At the r²SCAN+SOC level, Au5Ga2SnPb (space group Cm) (remark: doubtful: it includes the strain energy of another functional's geometry) shows an E_mix (ref. Au5Ga2Sn2 and Au5Ga2Pb2, both P-1) of 2.526 meV atom⁻¹.